DFT results

[RPBE ΔSCF on r2SCAN+rVV10 geometries] pristine Ru(0001), Ru atom (bonded to 8 C) of intact adsorbed RuCpEt(CO)2, adsorbed at an areal density of 0.99/nm² (remark: its lab check passed, but had no case like this; at best metastable, as a reacted form is lower; less sure for a transition metal in a compound): core-level Ru 3d5/2 binding energy (from the Fermi level, calibrated to one measured line) = 280.58 eV, core-level Ru 3d5/2 binding-energy shift (relative to the substrate's own line) = 0.59 eV
[RPBE ΔSCF on r2SCAN+rVV10 geometries] bare, unpassivated (110) RuAl, surface Ru atom (bonded to 6 Al and 4 Ru, and to Cl of the adsorbate; 0.1 Å above the adsorbate-free surface's top heavy atom; one of 2 alike) beside adsorbed atomic Cl, adsorbed at an areal density of 1.00/nm² (remark: its lab check passed, but had no case like this; its calibration, in a metal, may not carry over): core-level Ru 3d5/2 binding energy (from the Fermi level, calibrated to one measured line) = 278.69 eV